First-principles data

Nb-W compound NbW₆ (Fmmm, no. 69)
functional: RPBE
remark: doubtful: the k-mesh, or the interpolation on it, may be too coarse
density of electronic states g(E) within roughly 0.2 eV on either side of the Fermi level: 0.393 states/eV per atom

Ni₃ZrGeSi₃ (Pm, no. 6), with the lattice vectors of TiNi₃GeSi₃
functional: DFT (PBEsol)
density of electronic states g(E) within roughly 0.2 eV on either side of the Fermi level: 0.540 states/eV per atom

Pt-In-Sn compound Pt₂In₃Sn (R3m, no. 160)
functional: optB88-vdW
density of electronic states g(E) within roughly 0.2 eV on either side of the Fermi level: 0.405 states/eV per atom

ordered Sn₀.₅Ge₀.₅ (I4̄m2, no. 119)
functional: SCAN
density of electronic states g(E) within roughly 0.2 eV on either side of the Fermi level: 0.437 states/eV per atom
average electron speed at the Fermi level: 12.61 10⁵ m/s